Computed values

crystal	space group	theory	remark	lowest zone-centre optic mode frequency (negative when imaginary) [cm^-1]
CrCu3	I4/mmm	SevenNet-l3i5 (machine-learned potential)	not the ground state	108.2